Calculated properties

## CrS (P6_3/mmc)
HSE06 results
largest atomic spin magnetic moment: 3.102 μB
experiment: CrS (C2/c): ordered moment = 3.4 μB (for Cr, 77 K)